First-principles data

Formula & Case & Functional & Remark & Reacting Si-N distance at the transition state [Å] & Reacting Mo-O distance at the transition state [Å] & Reacting Si-O distance at the transition state [Å] & Reacting Mo-N distance at the transition state [Å] \\
\hline
amorphous SiO2 with 4.1 OH per nm² & reaction O-[C3H9Si]* + Mo(NtBu)2(NMe2)2 → O-Mo(NtBu)2(NMe2)* + [C3H9Si]NMe2 (Mo(NtBu)2(NMe2)2 = bis(tert-butylimido)bis(dimethylamido)molybdenum) at a full inhibitor layer of (dimethylamino)trimethylsilane (bound by SiMe3(NMe2) + H* → SiC3H9* + C2H7N; 2.8 per nm²), less one molecule per cell,, 1.45 nm² cell & r²SCAN+rVV10 & an unconfirmed saddle; one patch of a glass that a learned potential made; the slab has a lower form & 2.41 & 3.65 & 1.75 & 2.07 \\